Calculated properties

## Sr3In2Bi4 (#15)
r²SCAN+rVV10 results
formation energy: -0.71 eV per atom

## PbSe0.743Te0.257 (#225), random solid solution
r²SCAN+rVV10 results
formation energy: -0.61 eV per atom